## tetragonal calcium superoxide (Ca(O$_{2}$)$_{2}$) (I4$_{1}$/amd, no. 141)
r2SCAN+rVV10 results
ρ: 2.73 g/cm^3
energy above the lowest-energy combination of other phases: 166 meV/atom
crystal binding energy relative to isolated atoms: 3.89 eV/atom
electronic DOS g(E$_{F}$): 0.20 per eV per atom

## monoclinic Mo$_{7}$N$_{12}$Ta (Cm, no. 8)
DFT-r2SCAN results
ρ: 7.70 g/cm^3
energy above the lowest-energy combination of other phases: 9 meV/atom
crystal binding energy relative to isolated atoms: 5.85 eV/atom
electronic DOS g(E$_{F}$): 0.13 per eV per atom

## indium arsenide (InAs)
DFT-r2SCAN results
ρ: 5.53 g/cm^3
energy above the lowest-energy combination of other phases: -309 meV/atom
crystal binding energy relative to isolated atoms: 3.02 eV/atom
lab value: density = 5.68 g/cm³ (300 K), cohesive energy = 3.15 eV per atom (zincblende)

## tetragonal Al$_{8}$CsNi$_{14}$P$_{2}$ (P4/mmm, no. 123)
DFT-r2SCAN results
ρ: 6.09 g/cm^3
energy above the lowest-energy combination of other phases: 37 meV/atom
crystal binding energy relative to isolated atoms: 4.62 eV/atom
electronic DOS g(E$_{F}$): 0.45 per eV per atom

## alpha-AlLiO$_{6}$Si$_{2}$
DFT-r2SCAN results
ρ: 3.17 g/cm^3
energy above the lowest-energy combination of other phases: 7 meV/atom
crystal binding energy relative to isolated atoms: 6.18 eV/atom
lab value: density = 3.188 g/cm³ (spodumene, 298 K, X-ray)

## CrB-type SrGe (Cmcm)
DFT-r2SCAN results
ρ: 4.62 g/cm^3
energy above the lowest-energy combination of other phases: -47 meV/atom
crystal binding energy relative to isolated atoms: 3.56 eV/atom
electronic DOS g(E$_{F}$): 0.26 per eV per atom

## monoclinic Au$_{2}$Ir$_{2}$RhZr (C2/m, no. 12)
DFT-r2SCAN results
ρ: 16.69 g/cm^3
crystal binding energy relative to isolated atoms: 5.83 eV/atom
electronic DOS g(E$_{F}$): 0.561 per eV per atom

## triclinic Al$_{3}$As$_{5}$CdSn (P1, no. 1)
r2SCAN+rVV10 results
ρ: 4.64 g/cm^3
energy above the lowest-energy combination of other phases: 10 meV/atom
crystal binding energy relative to isolated atoms: 3.56 eV/atom

## orthorhombic CdMg$_{2}$S$_{4}$Zn (Pmn2$_{1}$, no. 31)
DFT-r2SCAN results
ρ: 3.27 g/cm^3
energy above the lowest-energy combination of other phases: 18 meV/atom
crystal binding energy relative to isolated atoms: 3.49 eV/atom

## rhombohedral PS$_{2}$Ti$_{2}$ (R$\bar{3}$m, no. 166)
DFT-r2SCAN results
ρ: 3.46 g/cm^3
energy above the lowest-energy combination of other phases: 62 meV/atom
crystal binding energy relative to isolated atoms: 5.12 eV/atom
electronic DOS g(E$_{F}$): 0.50 per eV per atom

## trigonal Ni$_{6}$SnW (P$\bar{3}$m1, no. 164)
DFT-r2SCAN results
ρ: 11.28 g/cm^3
energy above the lowest-energy combination of other phases: 61 meV/atom
crystal binding energy relative to isolated atoms: 4.94 eV/atom
electronic DOS g(E$_{F}$): 0.54 per eV per atom

## monoclinic lithium bicarbonate (LiHCO$_{3}$) (P2$_{1}$, no. 4)
r2SCAN+rVV10 results
ρ: 2.09 g/cm^3
energy above the lowest-energy combination of other phases: 9 meV/atom
crystal binding energy relative to isolated atoms: 5.01 eV/atom

## monoclinic CuO$_{6}$RuSr$_{2}$ (P2$_{1}$/m, no. 11)
DFT-r2SCAN results
ρ: 6.10 g/cm^3
crystal binding energy relative to isolated atoms: 4.96 eV/atom

## trigonal Mg$_{2}$Sn$_{7}$Te$_{10}$ (P$\bar{3}$m1, no. 164)
DFT-r2SCAN results
ρ: 5.67 g/cm^3
energy above the lowest-energy combination of other phases: 48 meV/atom
crystal binding energy relative to isolated atoms: 2.95 eV/atom
electronic DOS g(E$_{F}$): 0.39 per eV per atom

## Ni2MnGa (I4/mmm)
DFT-r2SCAN results
ρ: 8.38 g/cm^3
energy above the lowest-energy combination of other phases: -38 meV/atom
crystal binding energy relative to isolated atoms: 4.23 eV/atom
electronic DOS g(E$_{F}$): 0.35 per eV per atom
lab value: Ni2MnGa (L2_1, Fm-3m): density = 8.14 g/cm³ (powder, X-ray density from cell with a = 5.823 A, X-ray diffraction)

## tetragonal Li$_{2}$O$_{4}$PbSi (I$\bar{4}$2m, no. 121)
DFT-r2SCAN results
ρ: 5.66 g/cm^3
energy above the lowest-energy combination of other phases: 36 meV/atom
crystal binding energy relative to isolated atoms: 5.06 eV/atom